First-principles data

We ran r²SCAN on monoclinic Ru₂O₅ [C2/m] (evaluated at temperature T = 300 K) and found that its wavenumber below which vibrational modes carry 50% of the heat current is 72 cm⁻¹ and its wavenumber below which vibrational modes carry 90% of the heat current is 200 cm⁻¹.
We ran r2SCAN+rVV10 on orthorhombic AlAgTe₂ [Pmn2₁] (evaluated at temperature T = 300 K) and found that its wavenumber below which vibrational modes carry 50% of the heat current is 24 cm⁻¹ and its wavenumber below which vibrational modes carry 90% of the heat current is 91 cm⁻¹.
We ran r²SCAN on BaBiAsO6 [P312] (at 600 K) and found that its wavenumber below which vibrational modes carry 50% of the heat current is 56 cm⁻¹ and its wavenumber below which vibrational modes carry 90% of the heat current is 150 cm⁻¹.
When triclinic AuGd₃O₆ [P1̄] (evaluated at temperature T = 600 K) is calculated with r²SCAN, the wavenumber below which vibrational modes carry 50% of the heat current is 44 cm⁻¹ and the wavenumber below which vibrational modes carry 90% of the heat current is 157 cm⁻¹.
When tetragonal ordered BaHf₀.₅Ti₀.₅N₂ [P4mm] (evaluated at temperature T = 300 K) is calculated with r²SCAN, the wavenumber below which vibrational modes carry 50% of the heat current is 66 cm⁻¹ and the wavenumber below which vibrational modes carry 90% of the heat current is 311 cm⁻¹.
When SmVO4 [I41/a] (at 300 K) is calculated with r²SCAN, the wavenumber below which vibrational modes carry 50% of the heat current is 65 cm⁻¹ and the wavenumber below which vibrational modes carry 90% of the heat current is 214 cm⁻¹.
When Nd3AgSiS7 [P63] (at 300 K) is calculated with r²SCAN, the wavenumber below which vibrational modes carry 50% of the heat current is 44 cm⁻¹ and the wavenumber below which vibrational modes carry 90% of the heat current is 97 cm⁻¹.
We ran r²SCAN on SrP2O6 [P21/c] (at 600 K) and found that its wavenumber below which vibrational modes carry 50% of the heat current is 80 cm⁻¹ and its wavenumber below which vibrational modes carry 90% of the heat current is 732 cm⁻¹.
When cubic Ti₄C₃N [Pm3̄m] (evaluated at temperature T = 600 K) is calculated with r²SCAN, the wavenumber below which vibrational modes carry 50% of the heat current is 167 cm⁻¹ and the wavenumber below which vibrational modes carry 90% of the heat current is 412 cm⁻¹.
When arsenopyrite-type FeAsSe (evaluated at temperature T = 300 K) is calculated with r²SCAN, the wavenumber below which vibrational modes carry 50% of the heat current is 97 cm⁻¹ and the wavenumber below which vibrational modes carry 90% of the heat current is 195 cm⁻¹.
We ran r²SCAN on Ho2SiO4S [Pbcm] (at 300 K) and found that its wavenumber below which vibrational modes carry 50% of the heat current is 57 cm⁻¹ and its wavenumber below which vibrational modes carry 90% of the heat current is 213 cm⁻¹.
When orthorhombic Sr₃As₂ [Pnma] (evaluated at temperature T = 600 K) is calculated with r2SCAN+rVV10, the wavenumber below which vibrational modes carry 50% of the heat current is 42 cm⁻¹ and the wavenumber below which vibrational modes carry 90% of the heat current is 115 cm⁻¹.
We ran r2SCAN+rVV10 on Mg4Te3Se [P-4m2] (at 300 K) and found that its wavenumber below which vibrational modes carry 50% of the heat current is 36 cm⁻¹ and its wavenumber below which vibrational modes carry 90% of the heat current is 77 cm⁻¹.
When Ca2BeSi2O7 [P-421m] (at 300 K) is calculated with r²SCAN, the wavenumber below which vibrational modes carry 50% of the heat current is 77 cm⁻¹ and the wavenumber below which vibrational modes carry 90% of the heat current is 398 cm⁻¹.
When triclinic ordered Sr₀.₅Ca₀.₅AlSiN₃ [P1] (evaluated at temperature T = 300 K) is calculated with r²SCAN, the wavenumber below which vibrational modes carry 50% of the heat current is 69 cm⁻¹ and the wavenumber below which vibrational modes carry 90% of the heat current is 340 cm⁻¹.
When orthorhombic FeSeS [Pmn2₁] (evaluated at temperature T = 600 K) is calculated with r²SCAN, the wavenumber below which vibrational modes carry 50% of the heat current is 121 cm⁻¹ and the wavenumber below which vibrational modes carry 90% of the heat current is 238 cm⁻¹.
When trigonal IrGaLaO₆ [P3̄1c] (evaluated at temperature T = 300 K) is calculated with r²SCAN, the wavenumber below which vibrational modes carry 50% of the heat current is 56 cm⁻¹ and the wavenumber below which vibrational modes carry 90% of the heat current is 156 cm⁻¹.
When hexagonal WSe₂ [P6̄m2] (evaluated at temperature T = 300 K) is calculated with r2SCAN+rVV10, the wavenumber below which vibrational modes carry 50% of the heat current is 69 cm⁻¹ and the wavenumber below which vibrational modes carry 90% of the heat current is 107 cm⁻¹.
We ran r²SCAN on trigonal Cu₂Mg₂Sr₃P₄ [P3̄m1] (evaluated at temperature T = 300 K) and found that its wavenumber below which vibrational modes carry 50% of the heat current is 70 cm⁻¹ and its wavenumber below which vibrational modes carry 90% of the heat current is 178 cm⁻¹.
We ran r2SCAN+rVV10 on triclinic AuPdF₆ [P1̄] (evaluated at temperature T = 300 K) and found that its wavenumber below which vibrational modes carry 50% of the heat current is 48 cm⁻¹ and its wavenumber below which vibrational modes carry 90% of the heat current is 212 cm⁻¹.
We ran r²SCAN on monoclinic ThCu₂K₂S₄ [C2/m] (evaluated at temperature T = 300 K) and found that its wavenumber below which vibrational modes carry 50% of the heat current is 42 cm⁻¹ and its wavenumber below which vibrational modes carry 90% of the heat current is 83 cm⁻¹.
We ran r²SCAN on rhombohedral In₃ScS₆ [R3] (evaluated at temperature T = 300 K) and found that its wavenumber below which vibrational modes carry 50% of the heat current is 41 cm⁻¹ and its wavenumber below which vibrational modes carry 90% of the heat current is 108 cm⁻¹.
We ran r²SCAN on half-Heusler TiPtSn [F-43m] (at 300 K) and found that its wavenumber below which vibrational modes carry 50% of the heat current is 53 cm⁻¹ and its wavenumber below which vibrational modes carry 90% of the heat current is 115 cm⁻¹.
When orthorhombic CaSr₂S₃ [Immm] (evaluated at temperature T = 300 K) is calculated with r2SCAN+rVV10, the wavenumber below which vibrational modes carry 50% of the heat current is 62 cm⁻¹ and the wavenumber below which vibrational modes carry 90% of the heat current is 144 cm⁻¹.